crystal, case, theory, remark, enthalpy of mixing from the two-dimensional end members AgBiCl₄ and NaBiCl₄ of the same structure type [meV per atom]
NaAgBi2Cl8, sheet, revPBE, doubtful: it includes the strain energy of another functional's geometry, -1.066